Computed values

Ni7CoSi8 (P-1, No. 2) | r2SCAN | magnetic moment 0.00 μB per atom
Y3Si6N11 (P4bm, No. 100) | TASK | calculated excess of the least direct gap over the band gap in TASK 0.11 eV
HgMg2Se3(110) slab (Cmc21, No. 36) | r2SCAN | ionization energy 6.34 eV
MgSeO4 (Cmcm) | r²SCAN+rVV10 | volume 11.8 Å³ per atom
K2NiF4-type ZrBa2O4(001) slab | r2SCAN | ionization energy 3.90 eV
Zn2Cu8Si (C2/m, No. 12) | r2SCAN | formation energy -0.07 eV per atom
NbHf2C2 (C2/c, No. 15), O_i | r2SCAN | binding energy of one added O atom 5.29 eV | volume that one added O atom takes up -1.2 Å³ | change of the cell's net moment with one O atom added 0.00 μB
InZr2N MAX phase(0001) slab | r2SCAN | adsorption energy of whole H2O in r2SCAN -0.80 eV
ZnSe (Fm-3m), (211) surface | r2SCAN (remark: perhaps lowered by a distortion) | surface energy 0.22 J/m²; vs observed: ZnSe (F-43m): surface energy = 0.6 J/m² ((110) face, fracture energy, fracture experiments)
Pt5Ba8 (Amm2, No. 38), species: O2 | r²SCAN+rVV10 | energy given off on taking up O2 10.72 eV per molecule | mass that the first step takes up as O2 0.5 %
MgAl2S4 (Pnma) | r²SCAN+rVV10 | magnetic moment 0.00 μB per atom
Cr4AlAgTe8 (F-43m, No. 216) | r2SCAN (remark: the magnetic order is undecided) | largest atomic moment 3.17 μB | magnetisation 0.37 T | lead of parallel spins over the best other order 0.0 meV per magnetic atom